Calculated properties

According to one-shot HSE06 on r2SCAN+rVV10 orbitals and geometries, an isolated slab with 6 metal-atom layers built from bulk P21/c HfO2 in the (111) orientation (bare, doped with 2 La for Hf and 1 O vacancy per 49 Å² cell, dopants in the second cation layer) (remark: not checked against measurements) has a La dissolution energy from hexagonal-phase La2O3, with monoclinic HfO2 as by-product of 0.136 eV per La. According to one-shot HSE06 on r2SCAN+rVV10 orbitals and geometries, a self-standing CeO2(111) film of 6 cationic layers derived from the bulk Fm-3m fluorite structure (1×2 cell, bare, doped with 2 La for Ce and 1 O vacancy per 102 Å² cell, dopants in the middle layers) (remark: not checked against measurements) has a solution energy (taking up hexagonal La2O3 and giving off fluorite CeO2) of 0.109 eV per La. At the LDA on r2SCAN+rVV10 geometries level, a free-standing Hf0.5Zr0.5O2 slab (parent phase: tetragonal P42/nmc, orientation: (101), cation layers: 6) (indexed on a 3.6 × 3.6 × 5.2 Å cell, Hf and Zr in alternate planes, bare, doped with 1 La for Hf and 1 F for O per 45 Å² cell, dopants in the second cation layer) (remark: not checked against measurements; includes a move of the F to the surface) shows a La doping energy relative to hexagonal La2O3 and HF as reactants and monoclinic HfO2 and H2O as products of -1.195 eV per La and a change in the vacuum level difference across the slab relative to the undoped slab (surface closer to the dopants minus surface farther away) of -0.15 eV. According to r2SCAN on r2SCAN+rVV10 geometries, an isolated slab with 6 metal-atom layers built from bulk P21/c ZrO2 in the (001) orientation (2×1 cell, bare, doped with 2 La for Zr and 1 O vacancy per 54 Å² cell, dopants in the middle layers) (remark: not checked against measurements; the doped film is only metastable) has a La dissolution energy from hexagonal-phase La2O3, with monoclinic ZrO2 as by-product of 0.391 eV per La and a magnitude of the dopant-induced change in the vacuum potential step across the slab of 0.37 eV. According to r2SCAN on r2SCAN+rVV10 geometries, an unsupported ultrathin film of rutile-phase TiO2 (P42/mnm) consisting of 6 cation planes parallel to (110) (2×1 cell, bare, doped with 1 La for Ti and 1 F for O per 38 Å² cell, dopants in the outermost cation layer) (remark: not checked against measurements) has a solution energy (taking up hexagonal La2O3 and HF and giving off rutile TiO2 and H2O) of -0.587 eV per La and a change in the vacuum level difference across the slab relative to the undoped slab (surface closer to the dopants minus surface farther away) of -2.64 eV.